Cu_5 cluster on 1L-MoTe₂, energetically preferred flat adsorption geometry by r2SCAN+rVV10 (remark: the program warned about an electronic state) => closest Cu···Cu contact within the cluster 2.33 Å, nearest-neighbor distance to a surface Te atom 2.53 Å, net Bader charge of the cluster 0.12 e, sum of the Hirshfeld spin moments of the cluster atoms 0.5 μB, cluster–substrate binding energy excluding the relaxation of the detached cluster (positive = bound) 3.20 eV
supported Cu_5 cluster on Ru(0001) with a quarter-monolayer (2×2) adlayer of hcp-site O, energetically best mounded or standing shape by r2SCAN+rVV10 (remark: the slab's magnetism may be an artefact) => closest Cu···Cu contact within the cluster 2.36 Å, nearest-neighbor distance to a surface O atom 1.97 Å, net Bader charge of the cluster 0.89 e, sum of the Hirshfeld spin moments of the cluster atoms 0.0 μB, cluster–substrate binding energy excluding the relaxation of the detached cluster (positive = bound) 8.44 eV
a 4-atom Cu cluster on Rh(111), lowest heaped or upright form by PBEsol => closest Cu···Cu contact within the cluster 2.36 Å, nearest-neighbor distance to a surface Rh atom 2.52 Å, net Bader charge of the cluster 0.39 e, sum of the Hirshfeld spin moments of the cluster atoms 0.0 μB, cluster–substrate binding energy excluding the relaxation of the detached cluster (positive = bound) 7.93 eV
adsorbed Cu cluster of size n = 4 on Ag(111), energetically best mounded or standing shape by r2SCAN+rVV10 => closest Cu···Cu contact within the cluster 2.35 Å, nearest-neighbor distance to a surface Ag atom 2.57 Å, net Bader charge of the cluster 0.14 e, sum of the Hirshfeld spin moments of the cluster atoms 0.0 μB, cluster–substrate binding energy excluding the relaxation of the detached cluster (positive = bound) 6.16 eV
Cu2 cluster on a (101)-oriented α-cristobalite SiO₂ substrate with NH₂ at an areal density of 4.9 nm⁻², energetically preferred flat adsorption geometry by r2SCAN+rVV10 (remark: may include a change of the surface itself; the surface is metastable, as it has a lower form) => closest Cu···Cu contact within the cluster 2.23 Å, nearest-neighbor distance to a surface N atom 2.04 Å, net Bader charge of the cluster -0.07 e, sum of the Hirshfeld spin moments of the cluster atoms 0.0 μB, cluster–substrate binding energy excluding the relaxation of the detached cluster (positive = bound) 1.88 eV
4-atom copper nucleus on the clean InP(110) surface, energetically best mounded or standing shape by r2SCAN+rVV10 (remark: an atom lies within the surface) => closest Cu···Cu contact within the cluster 2.48 Å, nearest-neighbor distance to a surface P atom 2.28 Å, net Bader charge of the cluster 0.51 e, sum of the Hirshfeld spin moments of the cluster atoms 0.0 μB, cluster–substrate binding energy excluding the relaxation of the detached cluster (positive = bound) 9.14 eV
3-atom copper cluster adsorbed on the hydrogen-passivated Si₀.₅Ge₀.₅(100)-(2×1) surface (one H on every dimer atom), energetically best mounded or standing shape by r2SCAN+rVV10 => closest Cu···Cu contact within the cluster 2.31 Å, nearest-neighbor distance to a surface H atom 1.64 Å, net Bader charge of the cluster -0.03 e, sum of the Hirshfeld spin moments of the cluster atoms 0.3 μB, cluster–substrate binding energy excluding the relaxation of the detached cluster (positive = bound) 3.62 eV
Cu 5-mer on monolayer hexagonal BN, energetically best mounded or standing shape by r2SCAN+rVV10 => closest Cu···Cu contact within the cluster 2.31 Å, nearest-neighbor distance to a surface N atom 2.01 Å, net Bader charge of the cluster 0.01 e, sum of the Hirshfeld spin moments of the cluster atoms 0.9 μB, cluster–substrate binding energy excluding the relaxation of the detached cluster (positive = bound) 1.44 eV
Cu_2 cluster on 1L-MoSe₂, energetically preferred flat adsorption geometry by r2SCAN+rVV10 => closest Cu···Cu contact within the cluster 2.30 Å, nearest-neighbor distance to a surface Se atom 2.38 Å, net Bader charge of the cluster 0.36 e, sum of the Hirshfeld spin moments of the cluster atoms 0.0 μB, cluster–substrate binding energy excluding the relaxation of the detached cluster (positive = bound) 1.68 eV
3-atom copper nucleus on the clean AlN(101̄0) surface, energetically preferred flat adsorption geometry by r2SCAN+rVV10 => closest Cu···Cu contact within the cluster 2.32 Å, nearest-neighbor distance to a surface N atom 1.93 Å, net Bader charge of the cluster -0.27 e, sum of the Hirshfeld spin moments of the cluster atoms 0.6 μB, cluster–substrate binding energy excluding the relaxation of the detached cluster (positive = bound) 5.32 eV
2-atom copper nucleus on the clean RuO₂(110) surface, energetically best mounded or standing shape by PBEsol (remark: the slab's magnetism may be an artefact) => closest Cu···Cu contact within the cluster 2.23 Å, nearest-neighbor distance to a surface O atom 1.93 Å, net Bader charge of the cluster 0.54 e, sum of the Hirshfeld spin moments of the cluster atoms 0.0 μB, cluster–substrate binding energy excluding the relaxation of the detached cluster (positive = bound) 1.84 eV
4-atom copper nucleus on the clean distorted cubic TaN(100) surface, energetically best mounded or standing shape by PBEsol (remark: a soft, vacancy-free slab, unlike the real crystal) => closest Cu···Cu contact within the cluster 2.29 Å, nearest-neighbor distance to a surface N atom 1.91 Å, net Bader charge of the cluster -0.11 e, sum of the Hirshfeld spin moments of the cluster atoms 0.0 μB, cluster–substrate binding energy excluding the relaxation of the detached cluster (positive = bound) 5.44 eV